Calculated properties

Q: What does DFT (r2SCAN) give for Ba2Ga2Al3 (C2/m)?
A: The reflectance (450 nm) is 53 %, the reflectance (550 nm) is 50 %, the reflectance (633 nm) is 50 % and the reflectance (650 nm) is 50 %.

Task: estimate the r2SCAN+rVV10 result for HfSiTe (hafnium silicon telluride) (P4/nmm).
Answer: reflectance (450 nm) 41 %, reflectance (550 nm) 35 %, reflectance (633 nm) 36 % and reflectance (650 nm) 36 %

Q: What does DFT (r2SCAN) give for Heusler Ru2HfAl?
A: The reflectance (450 nm) is 33 %, the reflectance (550 nm) is 51 %, the reflectance (633 nm) is 45 % and the reflectance (650 nm) is 44 %.

Q: What does DFT (r2SCAN) give for RhZn4Ga (C2/c)?
A: The reflectance (450 nm) is 53 %, the reflectance (550 nm) is 59 %, the reflectance (633 nm) is 60 % and the reflectance (650 nm) is 60 %.